According to optB86b-vdW on r²SCAN geometries, Fe on N's site in TiTaN2 [I41/amd] (an ordered alloy) (remark: not checked against measurements) has an E_sol(Fe) vs. bulk Fe and N2 of 5.30 eV.
According to PBEsol on rescaled r²SCAN geometries, interstitial B in TiSi2 [Cmcm] (most stable site, B next to 3 Si and 2 Ti, B taken from B2H6 with release of H2) (remark: not checked against measurements) has a dissolution energy neglecting zero-point vibrations of 2.35 eV and a solution energy including r2SCAN zero-point energy of 2.05 eV.
At the r²SCAN+rVV10 level, one Ar atom in a-Hf2Si2O5N2 (most stable location in one simulation box, center-to-nearest-atom distance in undisturbed glass: 2.61 Å, shortest contact: Ar···O 2.81 Å) (remark: not checked against measurements; a learned potential made the glass) shows an incorporation energy relative to the isolated gas species (negative if bound) of 0.16 eV and a ZPE correction to E_sol of 0.02 eV.
According to r²SCAN+rVV10 on r²SCAN geometries, one excess W atom in amorphous carbon hydrogenated to 36 at.% H (charge state +1, E_F at midgap, averaged over the lowest-energy site of each cell) (remark: not checked against measurements; the glass is a bond-switching model; the glass settled further in some cells) has a solution energy relative to bulk W of 4.04 eV and a solution energy relative to a free W atom of -4.32 eV.
According to PBEsol on r²SCAN geometries, a cobalt substitutional on hafnium in hexagonal hafnium diboride [#191] (remark: not checked against measurements; may not be converged with the cell's size) has a solution energy of Co relative to bulk Co and bulk Hf of 4.73 eV.
At the r²SCAN level, Sc on Si's site in Pd2Si [P-62m] (the lowest of the inequivalent sites) (remark: not checked against measurements) shows a solution energy of Sc relative to bulk Sc and bulk Si of -0.35 eV.
At the PBEsol on r²SCAN geometries level, a single interstitial Ag atom in a-HfSiO4 (charge state +2, E_F at midgap, averaged over the lowest-energy site of each cell) (remark: not checked against measurements; a learned potential made the glass) shows a solution energy relative to bulk Ag of 3.19 eV and a solution energy relative to a free Ag atom of 0.10 eV.
At the RPBE on rescaled r²SCAN geometries level, F at a vacancy trap on the N sublattice of orthorhombic molybdenum mononitride [#62] (6 Mo and 2 N around F, counting N vacancy formation relative to pure N, F supplied by HF with loss of H2) (remark: not checked against measurements; the defect's cell may have distorted, which slightly raises its energy) shows a dissolution energy neglecting zero-point vibrations of 2.90 eV and a solution energy including r2SCAN zero-point energy of 2.84 eV.
At the RPBE on rescaled r²SCAN geometries level, C at a vacancy trap on the Si sublattice of cubic trimolybdenum silicide [#223] (C adjacent to 6 Mo, counting the cost of creating the vacancy, diamond as C source, pure Si as sink for the removed atom) (remark: not checked against measurements) shows a dissolution energy neglecting zero-point vibrations of 4.42 eV.
At the RPBE on rescaled r²SCAN geometries level, an interstitial sulfur atom in trigonal Ni2Al3 [#164] (most stable site, S replaces Ni and kicks it off its lattice site, S bonded to 7 Al, displaced Ni off-lattice, S from H2S releasing H2) (remark: not checked against measurements; the lowest interstitial has a host atom off its site, which may take a high barrier to reach; in the undisturbed crystal it would dissolve less, bind to vacancies more strongly and perhaps move faster) shows a dissolution energy neglecting zero-point vibrations of 1.58 eV and a solution energy including r2SCAN zero-point energy of 1.49 eV.
According to optB86b-vdW on r²SCAN geometries, In on N's site in Ta4N5 [I4/m] (the lowest of the inequivalent sites) (remark: not checked against measurements) has an E_sol(In) vs. bulk In and N2 of 6.18 eV.
According to RPBE on r²SCAN geometries, Bi on C's site in W2C [P-31m] (the lowest of the inequivalent sites) (remark: not checked against measurements) has a solution energy of Bi relative to bulk Bi and diamond of 9.29 eV.
According to RPBE on r²SCAN geometries, a manganese substitutional on iridium in tetragonal iridium dioxide [#136] (remark: not checked against measurements) has a solution energy of Mn relative to bulk Mn and bulk Ir of -2.58 eV.
At the optB86b-vdW on r²SCAN geometries level, a copper substitutional on aluminum in cubic platinum dialuminide [#225] (remark: not checked against measurements) shows a solution energy of Cu relative to bulk Cu and bulk Al of 1.36 eV.
At the r²SCAN level, a vanadium substitutional on titanium in cubic titanium mononitride [#225] (chemical potentials bounded by the elemental phases or spontaneous vacancy formation, competing compounds not considered) (remark: not checked against measurements) shows a defect formation energy of dissolved V, Ti-rich chemical potentials, bulk V reference of 0.42 eV and a defect formation energy of dissolved V, N-rich chemical potentials, bulk V reference of -1.80 eV.
At the PBEsol on r²SCAN geometries level, a zinc substitutional on nitrogen in hexagonal niobium mononitride [#187] (remark: not checked against measurements) shows an E_sol(Zn) vs. bulk Zn and N2 of 8.51 eV.